Formula	Space group	Method	Directionally averaged hole effective mass (harmonic mean) [m_0]
In2Ga5P3As4	R3m, no. 160	SCAN+rVV10	0.182